Simulation summary

| formula | symmetry | case | method | remark | result |
|---|---|---|---|---|---|
| Al(Me-amd)I2* → AlI₂* + Me-amd* on Al/Sc-terminated Al₃Sc(111) | - | Me-amd: N,N'-dimethylacetamidinate | r2SCAN+rVV10//rev-vdW-DF2 | the same calculation in rev-vdW-DF2 missed its lab check; an adsorbate has partly split; DFT didn't follow the whole path | activation energy (E_a) relative to the adsorbed reactant state 0.90 eV |
| zinc blende Si₀.₅Ge₀.₅ | - | Mnᵢ defect, an ordered alloy, net spin 4 μB at charge +1 and 3 μB at charge 0 | DD-r2SCAN | the spin is unsure | charge-state transition level (+1/0) referenced to the VBM 0.81 eV; charge-state transition level (+1/0) under the CBM 0.29 eV |
| clean (110)-oriented InP surface | - | reaction PH2C(CH3)3(g) → PHC(CH3)3* + H* (dissociative adsorption; PHC(CH3)3 goes to the In atom and H to the P atom) at two bonded surface atoms (bare In and bare P), 1.47 nm² cell | rev-vdW-DF2//r2SCAN+rVV10 | not checked against measurements | E_ads before reaction (negative = bound) -1.04 eV; reaction energy ΔE (separated reactants → product) -0.81 eV |
| B_Al in RhAl(110) (Al/Rh-terminated, site depth 4.3 Å) | - | - | rev-vdW-DF2 | - | h_B above the clean-surface top atomic plane -3.95 Å; distance of B from the ideal lattice position 0.55 Å; nearest B–Rh separation 2.16 Å; nearest B–Al separation 2.51 Å; B Bader charge 0.09 e; max. host atom displacement 0.14 Å |
| Lu,Nb-codoped polar orthorhombic HfO₂ (Pca2₁) with 6.25% Lu and 6.25% Nb on the cation sites | - | stress-free, one quasi-random Hf28Lu2Nb2O64 cell | r2SCAN+rVV10 | - | ECN of Lu 6.8; mean bond length at Lu sites 2.224 Å; ECN of Hf 6.8; mean bond length at Hf sites 2.131 Å; ECN of Nb 6.5; mean bond length at Nb sites 2.045 Å |
| Si₂N₂O | Cmc2₁ | Zn_Si defect, net spin 2 μB at charge 0 and 1 μB at charge -1, in a metastable form at charge -1 | HISS | - | mass-weighted structural difference ΔQ = (Σ m_i ΔR_i²)^½ between charge states 0 and -1 1.45 amu^½ Å; maximum atomic displacement between charge states 0 and -1 0.13 Å |
| gas-phase dissociative ionization e⁻ + CHF=CF → CHF + CF⁺ + 2 e⁻ | - | parent molecule: 1,2-difluorovinyl radical | CCSD(T)//ωB97X-D3(BJ) | not checked against measurements | thermochemical threshold at 0 K 13.42 eV |
| In₂Ca₄N | I4₁/amd | r2SCAN structure | LAK + Boltzmann transport with a constant relaxation time | the same calculation in r2SCAN missed its lab check on Hall coefficients for a constant mean free path; so anisotropic that a polycrystal's value can lie far from the mean | ordinary R_H (B ∥ a, B → 0, 295 K) 12.3 ×10⁻¹⁰ m³/C; normal Hall coefficient at 295 K in a weak magnetic field parallel to c (negative for n-type conduction) 3.01 ×10⁻¹⁰ m³/C; direction-averaged initial slope dρ_H/dB of the ordinary Hall resistivity at 295 K (negative if electron-like) 9.17 ×10⁻¹⁰ m³/C |
| Pt(MeCp)Me3 adsorbed on amorphous Al2O3 with 7.2 F per nm² | - | coverage 0.90 per nm², intact | ωB97M-V//r2SCAN+rVV10 | not checked against measurements; one small patch, and a learned potential made the glass; the surface is metastable, as it has a lower form | electronic adsorption energy ΔE_ads, exothermic negative -1.15 eV |
| the gas-phase dissociative electron attachment e⁻ + FeBr2(CO)2 → FeBr(CO)2 + Br⁻ | - | - | ωB97M-V//ωB97X-D3(BJ) | not checked against measurements; a ground state's spin is unsure | thermochemical threshold at 0 K -0.46 eV |
| gas-phase reaction La(tBu)3 → LaH(tBu)2 + Me2C=CH2 | - | - | transition-state theory on r2SCAN-D4//PBE0-D3(BJ) | not checked against measurements; the saddle lies below the separated products | log10[k∞(200 °C)/s⁻¹] 7.3; log10[k∞(300 °C)/s⁻¹] 8.3; log10[k∞(400 °C)/s⁻¹] 9.1 |
| β-Si₃N₄ | - | Cr_Si defect, charge -1, spin 3/2, about Cs symmetry, nucleus: N with 2 Si at 1.70 Å and 1 Cr at 1.89 Å, 1.89 Å from the atom with the most spin | HSE | - | ¹⁴N A-tensor eigenvalue of smallest magnitude -4.62 MHz; intermediate-magnitude principal value of the ¹⁴N hyperfine tensor -4.91 MHz; A(¹⁴N) principal value (largest in magnitude) -5.62 MHz; core-polarization contribution to the ¹⁴N isotropic hyperfine coupling constant 0.07 MHz |
| C in place of one Al atom 5.5 Å below the Al-terminated γ-TiAl(110) surface | - | indices of the four-atom cell, C relaxes off the site | rev-vdW-DF2 | - | h_C above the clean-surface top atomic plane -5.51 Å; distance of C from the ideal lattice position 2.06 Å; nearest C–Ti separation 2.03 Å; nearest C–Al separation 2.05 Å; C Bader charge -2.04 e; max. host atom displacement 0.09 Å |
| a-SiCN:H with 39 at.% H (modeled as Si₃₆N₂₂C₂₈H₅₄) | - | reaction Si-CH3 + HBr → Si-Br + CH4 of one molecule with one Si-CH3 bond, at one 1.87 Å bond picked as typical, with the attacked Si bonded to 1 H and 3 C, and the leaving C to 3 H and 1 Si at angles of 105°, 113° and 114° to the bond | transition-state theory on r2SCAN+rVV10 | not checked against measurements; the glass is a bond-switching model; a higher saddle may lie on the way; no tunnelling or back reaction | log10 of the attempt frequency in s⁻¹ at 25 °C, including the zero-point energy factor 12.6; log10 of the rate constant in s⁻¹ from the pre-reaction complex at 400 °C 4.2; log10 of the reaction rate per bond in s⁻¹ at 400 °C, in equilibrium with the gas at 1 bar -2.0; log10 of the attempt frequency in s⁻¹ at 400 °C, including the zero-point energy factor 12.4; log10 of the rate constant in s⁻¹ from the pre-reaction complex at 900 °C 7.6; log10 of the reaction rate per bond in s⁻¹ at 900 °C, in equilibrium with the gas at 1 bar 1.3 |
| interstitial F in amorphous In-Zn oxide (In:Zn = 1:2) | - | at a site where it rests at charge -1 as a fluoride ion, with F bonded to Zn at 2.02 Å, Zn at 2.13 Å, Zn at 2.48 Å, Fermi level at the conduction band minimum, against ½F2 | DD-PBE0 | a learned potential made the glass; not checked against measurements; one site in one model | formation energy of the defect in the -1 charge state -3.29 eV |
| the gas-phase ion-pair formation e⁻ + AlH(OtBu) → AlH⁻ + OtBu⁺ (rearranged) + e⁻ | - | - | B2GP-PLYP-D3(BJ)//ωB97X-D3(BJ) | not checked against measurements | thermochemical threshold at 0 K 9.31 eV |
| α-cristobalite SiO₂(101) with single silanols (one OH per surface Si) at 4.9 per nm² | - | reaction O-WF5* + H2O2 → O-WF4(OOH)* + HF (co-reactant's ligand exchange; following O-H* + WF6 → O-WF5* + HF; the grafted W is bonded to one O of the surface), 1.63 nm² cell | transition-state theory on rev-vdW-DF2//r2SCAN+rVV10 | r2SCAN+rVV10 missed its lab check on barriers; a lower path may exist; the products lie above the transition state | log₁₀ of the first-order rate constant for reaction from the adsorbed state, in s⁻¹, at 300 °C 3.5; log₁₀ of the first-order rate constant for reaction from the adsorbed state, in s⁻¹, at 400 °C 4.5 |
| zinc blende BP | - | Mo_B defect, charge +1, 2 unpaired electrons, no free-carrier scattering, 1e20 defects/cm³ | r2SCAN + T-matrix and Boltzmann transport | this method missed its lab check on dopants that give free carriers; leaves out scattering by the defect's spin or reorientation | κ_L (300 K, boundary MFP 20 nm) 25.0 W m⁻¹ K⁻¹; κ_L (300 K, boundary MFP 100 nm) 51.5 W m⁻¹ K⁻¹; κ_L (300 K, boundary MFP 1000 nm) 78.4 W m⁻¹ K⁻¹ |
| CH₂CH* + O* → C₂H₂* + OH* on Mo(321) | - | - | harmonic transition-state theory on r2SCAN+rVV10//rev-vdW-DF2 | the same calculation in rev-vdW-DF2 missed its lab check on barriers | base-10 logarithm of the per-site forward rate constant in s⁻¹ at 200 °C and unit coverages -0.5; base-10 logarithm of the per-site forward rate constant in s⁻¹ at 300 °C and unit coverages 2.0; base-10 logarithm of the per-site forward rate constant in s⁻¹ at 400 °C and unit coverages 3.7; lg(k_rev/s⁻¹) at 300 °C, site-normalised, unit coverages 0.2 |
| FeCl2(10-14) | - | reaction Fe(acac)* + Cl* → Fe vacancy + FeCl(acac)(g) at a top Fe atom (originally bonded to 5 Cl), 1.50 nm² cell | HSE06-D3(BJ)//r2SCAN+rVV10 | not checked against measurements; includes a rearrangement of the surface; the vacancy's form may be peculiar to r2SCAN+rVV10 | ΔE_des of the etch product 3.11 eV |
| Al on Ru's site in a stack of amorphous HfO2 between Ru(0001) electrodes | - | in the electrode's outer plane at interface 1, at a site bonded to 1 Hf + 9 Ru, 10.5×10¹³ per cm² | GGA-PBEsol | one site in one model | Bader charge of the Al atom 1.35 e |
| gas-phase dissociative ionization e⁻ + HfCl3(dmp) → HfCl2(dmp) + Cl⁺ + 2 e⁻ | - | dmp: 3-dimethylaminopropyl | ωB97M-V//ωB97X-D3(BJ) | not checked against measurements | thermochemical threshold at 0 K 18.37 eV |
| CHCC* → CH* + C2* on Ru(101̄5) | - | - | rev-vdW-DF2 | this method missed its lab check | activation energy (E_a) relative to the adsorbed reactant state 1.07 eV |
| Ni(tmeda)Cl2 adsorbed on Ni/Si-terminated NiSi(111) precovered with 2.6 Si per nm² | - | 1.54 nm² cell, tmeda: tetramethylethylenediamine | rev-vdW-DF2 | an adsorbed state may be short-lived | length of the longest Ni-Cl bond within the adsorbed species 2.26 Å |